compound	space group	functional	magnetization M [μB per atom]
B6CdO18Pb8	#148	r2SCAN	0.00